Q: What does DFT-r2SCAN give for tetragonal tantalum molybdenum nitride (TaMoN) in P4/nmm?
A: The formation energy from the elements is -0.88 eV per atom.

Q: What does DFT-r2SCAN give for monoclinic silver sodium indium iodide (Ag₂NaInI₄) in P2/m?
A: The formation energy from the elements is -0.73 eV per atom.

Q: What does DFT-HSE06 give for Ba2SbZnN in P4/mmm?
A: The formation energy from the elements is -0.26 eV per atom.

Q: What does DFT-PBEsol give for tetragonal MnFe₂Al₃ intermetallic in P4/mmm?
A: The formation energy from the elements is -0.31 eV per atom.